interstitial carbon in the Σ5 (310)[001] symmetrical tilt grain boundary of face-centred cubic Cu, 0 K tensile test normal to the GB at fixed cross section, one C solute per 0.20 nm² of GB, bicrystal model with 40 sites, 3.6 Å smallest width and 12 Å GB spacing, elongation relative to the clean bicrystal, tension positive
functional: DFT-r2SCAN
remark: not fully relaxed
normal stress under 21% tensile strain: 10.8 GPa
normal stress under 24% tensile strain: 10.8 GPa
normal stress under 27% tensile strain: 10.9 GPa

fcc Ag (perfect crystal), uniaxial tensile strain perpendicular to (111) at 0 K, no Poisson contraction or shear, minimal cell precluding slip, positive in tension
functional: DFT-PBEsol
normal stress under 18% tensile strain: 15.2 GPa
normal stress under 21% tensile strain: 15.4 GPa
normal stress under 21.75% tensile strain: 15.3 GPa
normal stress under 22.5% tensile strain: 15.3 GPa
normal stress under 24% tensile strain: 15.2 GPa
normal stress under 27% tensile strain: 14.6 GPa